DFT results

Crystal  Space group  Method  d_NN(Co–Al) [angstrom]  d_NN(Co–Ga) [angstrom]
orthorhombic CoGaAl2  Cmcm, no. 63  r²SCAN  2.43  2.48